Task: estimate the r2SCAN result for trigonal Co7Ni3Pd4 in P3m1.
Answer: bulk modulus 202 GPa

Q: What does LAK give for a neutral selenium-on-palladium antisite (site 2 of 3) in rhombohedral AgPd3Se6 in R3 (40-atom cell)?
A: The density of states within about 0.4 eV of the Fermi level is 0.443 states/eV per atom.

Q: What does HSE06 give for a (110) slab of half-Heusler GaLiSi (16.4 Å film)?
A: The computed band gap is 0.00 eV.

Q: What does HSE06 give for a substitutional sulfur impurity at the fluorine site (site 3 of 3) in orthorhombic BaF5ISn2 in Pmma (1 in 20) (remark: doubtful)?
A: The net spin moment of the cell is 1 μB.

Task: estimate the PBEsol result for a slab cut parallel to the (010) plane of Fe2O7P2 (about 12 Å thick).
Answer: computed band gap 0.21 eV

Task: estimate the r2SCAN+SOC result for monoclinic Au4Ba3Cu2 in C2/m.
Answer: density of states within about 0.2 eV of the Fermi level 0.382 states/eV per atom

Q: What does LDA give for a (110) slab of tetragonal Cu4HfZn4 in I4/mmm (11.9 Å film) (remark: doubtful: it includes the strain energy of another functional's geometry)?
A: The surface energy is 1.45 J/m2.

Q: What does HSE06 give for orthorhombic AuSe3SrY in Cmcm?
A: The lattice constant a is 4.142 Å, the lattice constant b is 13.80 Å and the lattice constant c is 10.70 Å.

Q: What does rev-vdW-DF2 give for a (10-10) slab of hexagonal Au5Ba in P6/mmm (12.0 Å film) (remark: doubtful: it includes the strain energy of another functional's geometry)?
A: The surface energy is 1.08 J/m2.

Q: What does PET-OMat-S (machine-learned potential) give for a neutral vacancy on the magnesium sublattice in hexagonal Mg2Ni3Sc3 in P6_3/mcm (32-atom cell, from the pure elements)?
A: The defect formation energy is 1.41 eV.

Q: What does PET-OMat-S (machine-learned potential) give for a (100) slab of tetragonal CaCuSn in P4/nmm (11.1 Å film)?
A: The surface energy is 0.75 J/m2.

Q: What does r2SCAN give for triclinic Cd6MgS2Te8Zn3 in P1?
A: The energy of formation is -0.66 eV/atom.